Computed values

- hexagonal Ti5Si3 [P63/mcm, no. 193], Mn5Si3-type, uniaxial tension along [10-10], other stress components relaxed: DFT-r2SCAN transverse strain ε_[-12-10] under an applied tensile strain of 1% -0.4 %, transverse strain ε_[-12-10] under an applied tensile strain of 2.5% -0.9 %, transverse strain ε_[-12-10] under an applied tensile strain of 5% -1.6 %, transverse strain ε_[-12-10] under an applied tensile strain of 7.5% -2.3 %, transverse strain ε_[-12-10] under an applied tensile strain of 10% -2.9 %, transverse strain ε_[-12-10] under an applied tensile strain of 12.5% -3.5 %
- adsorbate-free Ir(111) surface, ordered monolayer of the phosphonic acid C6H2F5O3P (R-PO(OH)2 → RPO3H* + ½ H2, R = pentafluorophenyl), 3.93 molecules/nm², 2 per cell: rev-vdW-DF2 (remark: not checked against measurements) φ (uncoated substrate) 5.79 eV
- Si(100)-(2×1) fully terminated by H–Si–Si–OH dimers, all oriented the same way along the row, reaction O-H* + O-InMe2* → (O)2InMe* + CH4 (later ligand exchange; following O-H* + InMe3 → O-InMe2* + CH4; the grafted In is bonded to one O and one OH of the surface), computational cell spanning 1.18 nm^2: r2SCAN+rVV10 ΔZPE of the activation barrier -0.11 eV, ΔZPE of the reaction to the separated products -0.02 eV
- rearranged form of amorphous Si3N4 with F and NH, one impact of a neutral 5 eV O atom, incident along the normal, on a line that passes 1.77 Å from H 0.7 Å above the top and 1.30 Å from N at the top, slab at 0 K, depths below the host's highest atom, negative above it: r2SCAN molecular dynamics (remark: one trajectory, not a mean; a learned potential made the glass) r(projectile–nearest atom) at t = 1.2 fs 2.83 Å, r(projectile–nearest atom) at t = 9.2 fs 2.37 Å, r(projectile–nearest atom) at t = 17.2 fs 2.03 Å, r(projectile–nearest atom) at t = 25.3 fs 1.70 Å, r(projectile–nearest atom) at t = 33.5 fs 1.42 Å, r(projectile–nearest atom) at t = 41.9 fs 1.39 Å
- gaseous SiHClBrI, name: bromochloroiodosilane: G0W0@ωB97X-D3(BJ)//ωB97X-D3(BJ) (remark: not checked against measurements) vertical ionization energy from occupied level 8 (counted from the HOMO, degenerate levels as one) 21.8 eV, vertical ionization energy from occupied level 9 (counted from the HOMO, degenerate levels as one) 24.8 eV, vertical ionization energy from occupied level 10 (counted from the HOMO, degenerate levels as one) 26.0 eV
- Zn_i in amorphous SrTiO3, EF = Eg/2 above the VBM: HSE06 on r2SCAN geometries (remark: not checked against measurements; a learned potential made the glass) ground-state charge state 2 e
- 3C-SiC, Be-for-Si substitution, spin magnetic moments of 2 and 1 μB in charge states 0 and -1, respectively: DFT-r2SCAN (remark: the spin is unsure; such energies were too low in their lab check) vertical emission energy for radiative electron capture at charge state 0 1.18 eV, E_abs for hole photoemission to the valence band from q = 0 (vertical) 0.54 eV
- hydroxylated α-phase Al2O3(0001) at 5.1 terminal plus 5.1 bridging OH per nm², reaction O-H* + ZrCl4 → O-ZrCl3* + HCl (first ligand exchange), computational cell spanning 1.37 nm^2: transition-state theory on rev-vdW-DF2//r2SCAN+rVV10 (remark: r2SCAN+rVV10 missed its lab check on barriers; the products lie above the transition state) log10(r/s⁻¹) per free site from the gas at 1 Torr and 400 °C 3.0
- clean MgO(100), one impact of a neutral 50 eV Ar atom, incident along the normal, aimed at a point 0.1 Å from the highest Mg atom, on a line that passes 0.10 Å from Mg at the top and 0.09 Å from O 2.1 Å below the top, slab at 0 K, at the moment of the greatest force on the projectile: RPBE on r2SCAN geometries (remark: not checked against measurements; one trajectory, not a mean) relative potential energy (reference: substrate at rest, projectile far from the surface) 22.26 eV
- the reaction AlH(CH3)2* → AlH(CH3)* + CH3* on Al/Rh-terminated RhAl(110) precovered with 11.9 F per nm², 1.01 nm² cell: rev-vdW-DF2 (remark: this method missed its lab check on clean surfaces' barriers; the surface itself rearranges; an adsorbed state may be short-lived; it may split as it lands; the layer has a lower arrangement that the search missed; may include a further rebuilding of the surface) activation barrier relative to the adsorbed reactant 0.22 eV
- amorphous In-Ga-Zn oxide (In:Ga:Zn = 3:2:1), O atom (bonded to 3 In and 1 Zn; to 3 In and 2 Zn without the defect; 2.22 Å from the defect) at an O vacancy holding one H (charge -1; as H on metal; the missing O was bonded to 2 In, 1 Ga and 1 Zn; nearest metals Ga at 1.9 Å, Zn at 2.1 Å, In at 2.2 Å, In at 2.4 Å and In at 3.6 Å): DFT-r2SCAN (remark: not checked against measurements; a learned potential made the glass; it may ionize in a larger cell; metals trap two of the electrons, and in HSE06 such forms are almost never as stable as charge +1; without the cell's charged background, about 0.2 eV higher per unit of positive charge; with the core hole its sign may differ) O 1s binding energy shift in the initial-state approximation, relative to the O mean in the pristine film 0.10 eV, defect-induced initial-state shift in the O 1s binding energy of the same atom 0.53 eV
- hexagonal Ru [P63/mmc, no. 194], random substitution of ruthenium by rhodium, 6.2 defects per 100 lattice sites: DFT-PBEsol ρ 12.7 g/cm³, ΔV/V0 vs. the defect-free crystal with equal site count (uncertainty ≥ 0.5 percentage points) 0.0 %